a-SiO₂ with a surface OH coverage of 4.1 per nm², tricarbonyl(2,3-dimethylbutadiene)ruthenium adsorbed on a full inhibitor layer of butylphosphonic acid (bound by BuPO3H2 + OH* → PC4H10O3* + H2O; 3.4 per nm²), 1.45 nm² surface unit cell; optB88-vdW//r²SCAN+rVV10 (remark: not checked against measurements; one patch of a glass that a learned potential made; the slab has a lower form); adsorption energy for molecular (undissociated) adsorption, negative if favourable -1.00 eV